First-principles data

Crystal & Space group & Functional & Result \\
\hline
Cs$_2$Rb$_2$K$_4$Pd$_3$PtTe$_8$ & P1 & HSE06 & average distance from Pd to its 4 nearest neighbors 2.658 Å \\
Sr$_4$NiPd$_3$Se$_8$ & C2/m & r2SCAN & average distance from Pd to its 4 nearest neighbors 2.484 Å; average distance from Ni to its 4 nearest neighbors 2.377 Å \\